Relaxed structures from a DFT study of interstitial H near the interface of Al2O3 on Ge(001)

They can include metastable forms and reference structures, such as a clean host or a free molecule. Learned potentials proposed many of the starting structures, and made any amorphous part.

A periodic cell (Al52Ge96H5O90, charge +1), relaxed in r2SCAN:
243
Lattice="11.3521 0 0 0 11.3521 0 0.9681 0.4424 29.8057" pbc="T T T"
O 8.544 8.744 0.084
Ge 5.04 10.588 0.44
Ge 2.073 1.963 0.502
Ge 4.414 4.233 0.472
Ge 7.493 1.433 0.697
Ge 10.605 4.891 0.733
Ge 1.087 6.55 0.808
Ge 7.471 7.449 0.852
Ge 9.896 9.716 0.886
Ge 3.362 0.333 1.893
Ge 5.989 2.946 1.92
Ge 0.307 3.039 1.907
Ge 3.093 5.747 1.946
Ge 5.847 8.814 1.992
Ge 8.862 5.859 2.111
Ge 0.256 8.477 2.08
Ge 8.784 0.071 2.196
Ge 1.765 10.133 3.223
Ge 4.475 7.264 3.334
Ge 10.294 1.565 3.388
Ge 7.348 4.419 3.376
Ge 4.643 1.61 3.502
Ge 1.771 4.314 3.456
Ge 10.199 7.24 3.629
Ge 7.347 10.013 3.554
Ge 0.37 0.146 4.779
Ge 8.808 2.983 4.786
Ge 5.941 5.864 4.784
Ge 3.09 8.691 4.765
Ge 5.986 0.142 4.914
Ge 3.167 2.957 4.906
Ge 0.326 5.751 4.87
Ge 8.781 8.655 4.981
Ge 1.704 7.251 6.24
Ge 4.523 10.062 6.246
Ge 1.739 1.531 6.289
Ge 7.421 1.574 6.279
Ge 4.564 4.438 6.259
Ge 10.223 4.369 6.257
Ge 7.349 7.208 6.309
Ge 10.26 10.117 6.257
Ge 8.842 0.163 7.695
Ge 0.283 2.959 7.674
Ge 5.979 3 7.672
Ge 3.133 5.842 7.668
Ge 8.809 5.788 7.678
Ge 0.28 8.652 7.671
Ge 5.938 8.662 7.683
Ge 3.143 11.462 7.696
Ge 4.562 1.555 9.1
Ge 10.24 1.57 9.125
Ge 1.705 4.402 9.086
Ge 7.409 4.382 9.101
Ge 4.535 7.249 9.098
Ge 10.208 7.226 9.108
Ge 1.703 10.059 9.084
Ge 7.385 10.079 9.091
Ge 6.005 0.167 10.538
Ge 3.089 2.94 10.508
Ge 8.802 2.966 10.535
Ge 5.987 5.83 10.461
Ge 11.646 5.815 10.535
Ge 3.097 8.646 10.498
Ge 8.781 8.648 10.527
Ge 11.67 11.493 10.496
Ge 4.558 4.398 11.814
Ge 10.245 4.35 11.947
Ge 4.507 10.084 11.87
Ge 10.222 10.116 11.88
Ge 1.679 1.522 12
Ge 7.432 1.564 12.013
Ge 7.345 7.216 11.954
Ge 1.694 7.273 11.966
Ge 3.169 5.779 13.247
Ge 5.928 3.045 13.302
Ge 8.819 5.779 13.325
Ge 5.868 8.675 13.3
Ge 11.614 8.766 13.343
Ge 3.132 11.433 13.389
Ge 8.94 11.51 13.413
Ge 11.541 2.863 13.452
Ge 1.79 4.313 14.625
Ge 7.347 10.093 14.613
Ge 4.641 1.497 14.717
Ge 4.467 7.213 14.744
Ge 10.186 7.309 14.68
Ge 7.44 4.322 14.777
Ge 1.63 10.149 14.91
Ge 10.112 1.618 15.143
Ge 11.76 5.882 15.819
Ge 6.437 0.504 15.98
Ge 6.245 6.057 15.98
Ge 8.559 8.578 16.033
Ge 3.091 2.793 16.084
Ge 2.774 8.362 16.147
Ge 7.935 2.468 16.364
Ge 0.544 0.419 16.554
O 7.453 7.238 16.69
O 1.506 7.04 16.829
H 11.028 5.193 16.986
O 1.753 1.888 17.069
O 6.343 3.152 17.397
O 9.112 9.479 17.399
H 5.927 11.525 17.37
O 3.579 9.139 17.462
O 3.546 3.542 17.643
O 5.747 5.857 17.718
O 8.667 2.318 18.066
O 11.688 11.009 18.094
O 6.49 9.17 18.196
Al 5.201 4.229 18.369
Al 1.8 3.08 18.543
Al 6.612 7.355 18.499
Al 0.98 6.751 18.577
Al 4.797 9.212 18.658
O 1.603 5.033 18.802
Al 7.012 2.432 18.979
O 11.378 3.006 18.975
Al 8.344 9.378 18.999
O 1.26 8.323 19.175
O 5.737 1.309 19.268
O 10.739 6.214 19.333
O 8.112 7.582 19.421
Al 11.686 9.772 19.37
Al 9.828 2.206 19.532
O 5.05 7.7 19.55
O 6.576 3.977 19.761
O 4.299 4.788 19.811
O 10.055 9.16 19.853
O 4.47 10.394 19.933
Al 11.168 4.557 19.984
O 7.693 10.65 20.081
O 2.472 2.957 20.209
Al 6.021 11.315 20.237
Al 2.619 4.84 20.299
Al 9.781 7.43 20.324
O 8.067 1.9 20.356
O 10.233 0.702 20.584
O 9.718 3.756 20.634
O 1.355 10.682 20.696
O 2.803 6.529 20.969
Al 5.533 4.44 21.104
Al 4.328 7.374 21.104
Al 3.095 10.454 21.069
O 0.994 4.884 21.292
Al 8.53 0.348 21.373
Al 8.36 3.181 21.583
Al 11.609 0.425 21.653
O 5.557 6.161 21.681
O 11.159 7.381 21.747
O 8.797 6.911 21.805
Al 2.697 2.356 21.873
Al 1.322 6.527 21.931
O 3.446 0.623 22.02
O 3.552 8.926 21.962
O 6.281 11.505 22.029
O 4.579 3.291 22.067
O 0.959 1.875 22.333
Al 7.135 6.703 22.271
O 7.306 4.387 22.355
O 6.386 8.388 22.462
O 8.755 1.739 22.581
O 8.532 10.377 22.713
Al 4.897 0.592 23.072
Al 10.024 7.1 23.075
H 5.762 8.057 23.194
Al 6.845 9.961 23.238
O 11.282 10.883 23.165
O 2.578 3.238 23.485
O 1.785 6.633 23.566
Al 3.811 9.071 23.743
Al 4.296 3.456 23.818
O 5.099 10.355 23.853
O 7.418 6.427 24.004
Al 9.793 10.261 24.021
Al 0.898 2.688 24.062
Al 7.132 4.58 24.166
O 10.403 5.786 24.239
O 9.975 8.45 24.197
O 4.84 1.826 24.316
Al 8.863 1.857 24.295
O 4.586 7.625 24.282
O 10.301 2.897 24.444
O 5.311 4.783 24.514
O 7.368 2.784 24.6
O 2.576 9.998 24.635
Al 1.048 10.923 24.574
Al 0.805 5.916 24.726
O 7.165 9.17 24.92
O 9.023 11.592 25.011
O 1.329 1.235 25.068
O 0.887 4.233 25.188
Al 9.959 4.402 25.419
Al 4.937 6.356 25.424
Al 7.677 7.496 25.403
O 11.199 10.073 25.58
O 8.179 4.712 25.723
Al 10.728 8.253 25.963
Al 5.179 1.478 26.068
O 12.041 6.987 26.127
O 6.589 0.394 26.214
O 3.734 0.568 26.443
Al 7.312 3.252 26.384
Al 6.449 9.993 26.374
Al 3.257 10.142 26.377
O 6.353 6.901 26.471
O 9.066 7.646 26.451
O 2.793 3.09 26.641
O 3.781 5.882 26.667
Al 2.146 1.439 26.787
O 5.645 3.002 26.825
Al 8.416 11.697 26.767
O 2.798 8.482 26.928
O 8.52 2.16 26.955
Al 0.944 3.836 26.968
O 4.889 9.602 26.98
O 10.482 4.059 27.068
O 1.708 10.954 27.225
Al 2.163 6.824 27.268
O 7.95 9.984 27.387
O 11.965 2.17 27.508
Al 11.281 10.579 27.459
Al 3.517 4.34 27.588
O 10.013 11.759 27.584
O 10.747 8.909 27.67
Al 10.167 2.287 27.795
O 1.82 5.084 27.857
Al 9.017 8.674 28.002
Al 6.418 6.819 28.287
Al 3.894 8.602 28.437
O 6.245 5.173 28.845
O 8.014 7.455 28.918
H 5.555 10.537 28.899
O 2.647 1.354 28.957
O 2.547 7.339 28.962
Al 2.15 11.037 29.005
O 5.258 7.774 29.067
H 10.996 5.076 29.16
O 3.978 3.768 29.349
O 11.785 10.808 29.315
O 3.31 9.912 29.446
O 9.637 2.605 29.456
O 7.334 0.762 29.662

A periodic cell (Al52Ge96H5O90, charge +1), relaxed in r2SCAN:
243
Lattice="11.3521 0 0 0 11.3521 0 0.9681 0.4424 29.8057" pbc="T T T"
O 8.513 8.759 0.084
Ge 5.012 10.583 0.428
Ge 2.056 1.966 0.518
Ge 4.392 4.241 0.488
Ge 7.462 1.431 0.696
Ge 10.583 4.896 0.743
Ge 1.067 6.555 0.824
Ge 7.451 7.457 0.851
Ge 9.872 9.726 0.883
Ge 3.347 0.334 1.897
Ge 5.966 2.949 1.926
Ge 0.288 3.045 1.917
Ge 3.071 5.754 1.964
Ge 5.822 8.818 1.99
Ge 8.841 5.869 2.116
Ge 0.23 8.487 2.083
Ge 8.762 0.08 2.198
Ge 1.744 10.142 3.227
Ge 4.455 7.274 3.344
Ge 10.273 1.574 3.394
Ge 7.327 4.427 3.378
Ge 4.625 1.613 3.509
Ge 1.749 4.319 3.469
Ge 10.178 7.248 3.635
Ge 7.326 10.019 3.553
Ge 0.352 0.156 4.784
Ge 8.789 2.995 4.79
Ge 5.923 5.873 4.788
Ge 3.07 8.705 4.772
Ge 5.971 0.15 4.92
Ge 3.151 2.963 4.913
Ge 0.305 5.763 4.879
Ge 8.761 8.666 4.986
Ge 1.684 7.265 6.247
Ge 1.721 1.541 6.296
Ge 7.405 1.588 6.283
Ge 4.547 4.449 6.262
Ge 10.202 4.381 6.266
Ge 7.329 7.219 6.315
Ge 4.504 10.077 6.254
Ge 10.243 10.129 6.26
Ge 3.129 0.129 7.709
Ge 8.829 0.179 7.696
Ge 0.268 2.973 7.679
Ge 5.965 3.017 7.677
Ge 8.79 5.802 7.689
Ge 3.117 5.856 7.67
Ge 0.262 8.669 7.678
Ge 5.917 8.673 7.686
Ge 4.548 1.583 9.111
Ge 10.228 1.582 9.131
Ge 1.689 4.42 9.087
Ge 7.391 4.396 9.116
Ge 10.188 7.244 9.116
Ge 4.517 7.261 9.104
Ge 1.692 10.072 9.092
Ge 7.368 10.096 9.084
Ge 5.996 0.185 10.531
Ge 11.661 0.156 10.503
Ge 3.079 2.978 10.52
Ge 8.794 2.979 10.543
Ge 5.965 5.847 10.474
Ge 11.635 5.835 10.535
Ge 3.084 8.658 10.508
Ge 8.754 8.668 10.527
Ge 4.531 4.443 11.851
Ge 10.238 4.374 11.947
Ge 4.504 10.103 11.864
Ge 10.2 10.132 11.874
Ge 1.675 1.549 11.998
Ge 7.421 1.573 12.013
Ge 7.315 7.243 11.961
Ge 1.676 7.287 11.979
Ge 5.918 3.057 13.292
Ge 3.157 5.843 13.309
Ge 8.799 5.803 13.31
Ge 5.848 8.711 13.324
Ge 11.579 8.771 13.337
Ge 3.139 11.459 13.373
Ge 8.932 11.517 13.418
Ge 11.551 2.898 13.452
Ge 7.345 10.106 14.636
Ge 4.659 1.499 14.716
Ge 1.79 4.335 14.664
Ge 7.454 4.315 14.747
Ge 10.152 7.318 14.695
Ge 4.456 7.293 14.825
Ge 1.617 10.169 14.861
Ge 10.139 1.633 15.126
Ge 11.695 5.866 15.844
Ge 6.237 6.04 15.934
Ge 6.463 0.524 15.988
Ge 3.111 2.783 16.09
Ge 8.495 8.544 16.061
Ge 2.655 8.406 16.213
Ge 7.99 2.475 16.339
Ge 0.584 0.441 16.52
O 7.459 7.176 16.707
O 1.398 7.069 16.868
H 10.994 5.184 17.039
O 1.785 1.872 17.088
O 6.43 3.161 17.347
H 5.981 11.578 17.393
O 8.993 9.391 17.488
O 5.633 5.858 17.635
O 5.803 9.034 17.574
O 3.609 3.49 17.651
O 2.93 9.178 17.748
O 8.756 2.32 18.047
O 11.675 10.947 18.024
Al 6.262 7.492 18.303
Al 5.288 4.212 18.354
Al 1.907 3.099 18.58
Al 1.02 6.629 18.588
Al 4.433 9.236 18.598
O 1.79 5.044 18.848
Al 7.098 2.424 18.944
O 11.478 3.007 19.03
Al 8.52 9.341 19.15
O 5.791 1.323 19.189
O 10.83 6.091 19.439
Al 11.753 9.841 19.367
Al 9.896 2.177 19.532
O 4.866 7.8 19.539
O 7.621 7.794 19.459
O 0.928 8.136 19.465
O 6.698 3.97 19.692
O 4.45 4.773 19.795
O 4.4 10.468 19.883
O 10.116 9.197 19.951
O 7.657 10.619 19.987
Al 11.273 4.474 20.136
O 2.561 2.961 20.234
Al 5.988 11.319 20.165
O 8.126 1.858 20.327
Al 2.825 4.855 20.367
O 10.257 0.637 20.543
Al 10.606 7.552 20.476
O 9.828 3.657 20.738
O 1.388 10.696 20.684
Al 5.733 4.478 21.096
Al 3.126 10.505 21.124
O 3.129 6.462 21.232
Al 7.357 7.343 21.166
O 1.169 4.898 21.349
Al 4.61 7.517 21.268
O 5.966 6.243 21.435
Al 8.464 11.656 21.358
Al 8.421 3.074 21.601
O 9.065 7.124 21.607
Al 11.602 0.423 21.659
Al 2.715 2.377 21.897
O 6.323 11.591 21.925
O 3.491 0.672 22.039
O 11.487 7.366 22.023
O 6.362 8.565 21.983
O 3.561 8.999 22.008
O 4.571 3.45 22.056
Al 1.64 6.431 22.152
O 0.966 1.871 22.325
O 7.278 4.166 22.322
O 8.807 1.631 22.577
O 8.518 10.314 22.668
Al 4.988 0.63 23.039
Al 10.052 7.099 23.086
Al 6.817 9.812 23.133
O 11.293 10.85 23.155
H 6.737 6.857 23.394
O 2.582 3.21 23.524
Al 4.303 3.497 23.802
O 2.023 6.411 23.795
Al 3.911 9.085 23.766
O 5.181 10.385 23.81
O 7.453 6.459 23.929
Al 9.774 10.239 23.986
Al 0.897 2.657 24.073
Al 7.131 4.542 24.061
O 10.427 5.77 24.22
O 9.971 8.441 24.206
Al 8.863 1.808 24.289
O 4.866 1.857 24.285
O 4.589 7.612 24.313
O 10.295 2.856 24.413
O 5.341 4.809 24.498
O 7.381 2.747 24.573
O 2.623 10.001 24.635
Al 1.068 10.889 24.569
Al 0.806 5.871 24.802
O 7.151 9.094 24.848
O 9.024 11.543 25
O 1.318 1.206 25.072
O 0.82 4.18 25.226
Al 9.977 4.358 25.39
Al 4.896 6.35 25.44
Al 7.676 7.47 25.426
O 8.187 4.722 25.613
O 11.228 10.05 25.587
Al 5.185 1.481 26.039
Al 10.721 8.257 25.976
O 12.008 6.981 26.16
O 6.582 11.728 26.174
Al 7.318 3.256 26.324
Al 6.433 9.972 26.287
O 3.734 0.58 26.436
Al 3.253 10.144 26.38
O 6.353 6.865 26.471
O 9.066 7.623 26.456
O 2.757 3.091 26.677
O 3.766 5.879 26.71
Al 8.393 11.674 26.746
Al 2.136 1.43 26.787
O 5.663 2.999 26.794
O 8.511 2.146 26.911
O 4.885 9.588 26.936
Al 0.904 3.811 27.006
O 2.769 8.493 26.954
O 10.437 4.033 27.071
O 1.709 10.957 27.236
Al 2.142 6.832 27.285
O 7.922 9.952 27.331
O 11.934 2.141 27.519
Al 11.274 10.58 27.456
Al 3.467 4.349 27.619
O 9.979 11.735 27.584
O 10.723 8.916 27.679
Al 10.132 2.263 27.79
O 1.773 5.089 27.867
Al 8.994 8.675 27.996
Al 6.403 6.815 28.29
Al 3.876 8.599 28.444
O 6.236 5.178 28.872
O 8 7.456 28.919
H 5.545 10.533 28.881
O 2.632 1.355 28.976
O 2.542 7.328 28.98
Al 2.14 11.037 29.014
O 5.25 7.784 29.063
H 10.968 5.074 29.174
O 11.773 10.809 29.316
O 9.599 2.596 29.445
O 3.953 3.778 29.364
O 3.305 9.914 29.452
O 7.312 0.754 29.662

A periodic cell (Al52Ge96H5O90, net moment 1 μB), relaxed in r2SCAN:
243
Lattice="11.3521 0 0 0 11.3521 0 0.9681 0.4424 29.8057" pbc="T T T"
O 8.537 8.783 0.07
Ge 5.053 10.594 0.452
Ge 2.045 1.919 0.644
Ge 4.379 4.248 0.601
Ge 7.478 1.449 0.719
Ge 10.603 4.891 0.797
Ge 1.082 6.576 0.837
Ge 7.514 7.477 0.87
Ge 9.887 9.74 0.89
Ge 3.37 0.29 1.936
Ge 5.974 2.94 1.977
Ge 0.281 3.026 1.975
Ge 3.062 5.777 2.026
Ge 5.855 8.811 1.995
Ge 0.237 8.5 2.103
Ge 8.78 0.091 2.213
Ge 8.861 5.87 2.151
Ge 1.767 10.127 3.268
Ge 10.279 1.566 3.442
Ge 7.344 4.425 3.408
Ge 4.487 7.283 3.372
Ge 4.641 1.588 3.543
Ge 1.754 4.311 3.505
Ge 7.351 10.014 3.565
Ge 10.204 7.248 3.661
Ge 0.364 0.139 4.808
Ge 8.79 2.981 4.817
Ge 5.938 5.864 4.81
Ge 3.082 8.681 4.799
Ge 5.993 0.13 4.944
Ge 3.167 2.951 4.933
Ge 0.321 5.758 4.909
Ge 8.781 8.663 5.002
Ge 1.736 1.528 6.313
Ge 7.42 1.573 6.307
Ge 4.566 4.435 6.28
Ge 10.213 4.367 6.28
Ge 1.711 7.248 6.275
Ge 7.351 7.211 6.327
Ge 4.522 10.055 6.269
Ge 10.262 10.117 6.285
Ge 8.839 0.158 7.71
Ge 0.28 2.958 7.692
Ge 5.97 2.991 7.686
Ge 3.13 5.825 7.684
Ge 8.806 5.789 7.697
Ge 0.276 8.645 7.684
Ge 5.938 8.658 7.702
Ge 3.145 11.46 7.715
Ge 4.564 1.554 9.117
Ge 10.241 1.561 9.137
Ge 1.708 4.398 9.101
Ge 7.404 4.375 9.11
Ge 4.535 7.237 9.105
Ge 10.212 7.224 9.123
Ge 1.701 10.053 9.092
Ge 7.389 10.078 9.105
Ge 6.005 0.16 10.542
Ge 3.081 2.927 10.509
Ge 8.804 2.961 10.537
Ge 5.984 5.822 10.467
Ge 11.647 5.809 10.539
Ge 3.098 8.639 10.497
Ge 8.778 8.64 10.528
Ge 11.674 11.487 10.505
Ge 4.553 4.386 11.809
Ge 10.249 4.347 11.943
Ge 7.346 7.214 11.95
Ge 4.508 10.079 11.866
Ge 10.225 10.104 11.879
Ge 1.685 1.52 12.007
Ge 7.436 1.557 12.012
Ge 1.697 7.269 11.967
Ge 3.17 5.771 13.242
Ge 5.933 3.041 13.291
Ge 8.817 5.771 13.303
Ge 5.86 8.662 13.286
Ge 11.623 8.76 13.345
Ge 11.541 2.86 13.441
Ge 3.135 11.424 13.378
Ge 8.941 11.496 13.407
Ge 1.79 4.308 14.619
Ge 7.343 10.075 14.596
Ge 4.656 1.483 14.698
Ge 4.474 7.203 14.735
Ge 10.19 7.289 14.658
Ge 7.456 4.314 14.757
Ge 1.654 10.143 14.907
Ge 10.135 1.607 15.123
Ge 11.745 5.862 15.816
Ge 6.447 0.489 15.963
Ge 6.261 6.052 15.954
Ge 8.563 8.556 15.998
Ge 3.106 2.781 16.053
Ge 2.775 8.341 16.133
Ge 7.973 2.445 16.307
Ge 0.572 0.424 16.53
O 7.476 7.216 16.662
O 1.467 7.056 16.811
H 11.025 5.178 16.991
O 1.783 1.888 17.057
O 6.376 3.142 17.332
H 5.915 11.493 17.34
O 9.126 9.465 17.358
O 3.572 9.082 17.471
O 3.571 3.554 17.604
O 5.755 5.857 17.686
O 8.724 2.335 18.011
O 11.692 11.01 18.064
O 6.49 9.137 18.16
Al 5.25 4.218 18.33
Al 1.865 3.137 18.513
Al 6.607 7.329 18.51
Al 0.984 6.776 18.559
Al 4.798 9.164 18.657
O 1.676 5.101 18.799
Al 7.067 2.437 18.916
O 11.439 3.05 18.928
Al 8.342 9.352 18.943
O 5.773 1.339 19.216
O 1.259 8.334 19.191
O 10.758 6.213 19.327
O 8.142 7.563 19.371
Al 11.684 9.791 19.351
Al 9.895 2.208 19.46
O 5.085 7.69 19.584
O 6.65 3.986 19.673
O 4.379 4.776 19.777
O 10.057 9.166 19.831
O 4.473 10.43 19.851
Al 11.242 4.574 19.981
O 7.704 10.646 20
O 2.502 3.015 20.178
Al 6.033 11.321 20.156
O 8.124 1.874 20.284
Al 2.728 4.939 20.29
Al 9.786 7.436 20.296
O 10.276 0.681 20.503
O 9.81 3.721 20.629
O 1.358 10.733 20.652
Al 3.101 10.533 20.986
Al 5.648 4.438 21.053
O 2.989 6.576 21.086
O 1.084 4.956 21.266
Al 4.552 7.519 21.28
Al 8.553 11.647 21.282
Al 8.447 3.097 21.526
Al 11.619 0.451 21.618
O 5.682 6.113 21.674
O 11.206 7.38 21.745
Al 2.724 2.395 21.81
O 8.787 6.995 21.791
Al 1.423 6.595 21.913
O 3.497 9.077 21.921
O 6.295 11.537 21.94
O 3.475 0.684 21.962
O 4.607 3.283 21.98
O 6.234 8.512 22.111
O 0.991 1.892 22.302
O 7.314 4.182 22.272
Al 7.084 6.984 22.261
O 8.866 1.643 22.498
O 8.496 10.329 22.67
Al 4.947 0.651 22.988
Al 10.033 7.116 23.034
Al 6.763 9.867 23.096
O 11.271 10.93 23.152
O 2.603 3.269 23.452
O 1.835 6.614 23.581
Al 4.329 3.465 23.694
Al 3.828 9.218 23.659
O 5.133 10.439 23.833
O 7.44 6.424 23.918
Al 9.772 10.248 23.947
Al 0.932 2.69 24.015
Al 7.201 4.564 23.991
H 3.491 7.056 24.072
O 4.287 7.621 24.112
Al 8.938 1.781 24.196
O 10.434 5.787 24.174
O 10.024 8.468 24.16
O 4.858 1.862 24.271
O 10.351 2.857 24.358
O 7.459 2.692 24.523
O 5.396 4.677 24.453
O 2.598 10.101 24.631
Al 1.041 10.967 24.567
Al 0.803 5.935 24.707
O 7.04 9.065 24.873
O 9.027 11.553 24.993
O 1.341 1.28 25.081
O 0.861 4.242 25.178
Al 10.032 4.373 25.306
Al 7.545 7.391 25.397
O 8.251 4.678 25.546
O 11.239 10.081 25.586
Al 10.677 8.273 25.917
Al 5.185 1.575 26.009
O 12.007 7.016 26.096
O 6.566 0.467 26.216
Al 7.483 3.215 26.227
Al 5.322 5.181 26.163
Al 6.41 10.034 26.277
O 8.989 7.671 26.385
Al 3.247 10.186 26.366
O 3.756 0.676 26.474
O 5.751 3.312 26.623
O 6.462 6.52 26.578
Al 2.132 1.472 26.828
O 2.732 3.15 26.8
Al 8.42 11.675 26.754
O 2.761 8.503 26.938
O 4.867 9.631 26.921
O 8.505 2.118 27.011
Al 12.204 3.837 26.956
O 10.409 4.012 26.998
O 3.876 5.691 26.952
O 1.732 10.991 27.235
Al 2.061 6.902 27.304
O 7.904 9.988 27.323
O 11.931 2.175 27.538
Al 11.295 10.553 27.451
O 10.705 8.891 27.636
O 10.014 11.728 27.576
Al 10.147 2.253 27.821
Al 3.207 4.389 27.91
O 1.598 5.178 27.859
Al 8.973 8.676 27.954
Al 6.472 6.774 28.384
Al 3.918 8.601 28.399
O 8.06 7.444 28.934
H 5.565 10.552 28.909
O 2.612 1.365 29.047
O 6.247 5.154 28.982
O 2.589 7.305 28.98
O 5.315 7.825 29.012
Al 2.162 11.038 29.029
H 10.96 5.048 29.246
O 11.795 10.761 29.294
O 3.328 9.901 29.414
O 9.635 2.602 29.473
O 3.885 3.801 29.49
O 7.334 0.782 29.66
